Compound; Case; Method; Remark; Result
Ru(0001)-(2×2)-O (0.25 ML, hcp sites); "reaction RuCp2 → C10H9Ru* + H* (by C-H scission, on the surface's metal atoms; RuCp2 = bis(cyclopentadienyl)ruthenium), 1.01 nm² cell"; rev-vdW-DF2//r2SCAN+rVV10; not checked against measurements; energy of the adsorbed products relative to the separated reactants, with surface annealing -0.83 eV
bond scission of adsorbed CH3CHO that gives CH3CO* and H* on molybdenum (110); -; optB88-vdW//rev-vdW-DF2; not checked against measurements; surface reaction energy ΔE, each adsorbate in its own cell -0.55 eV
amorphous SiO2 with 4.1 OH/nm²; "reaction C5H13O3Si* + H* → C5H14O3Si at a full inhibitor layer of trimethoxy(propyl)silane (bound by Si(nPr)(OMe)3 + H* → SiC5H13O2* + CH4O; 2.8 per nm²), 1.45 nm² cell"; rev-vdW-DF2//r2SCAN+rVV10; "r2SCAN+rVV10 missed its lab check on layers' densities and losses; one patch of a glass that a learned potential made; the slab has a lower form"; "ΔE_rxn to the adsorbed products 2.40 eV; reaction energy with products at infinite separation 3.32 eV; energy of desorption of the volatile product 0.92 eV"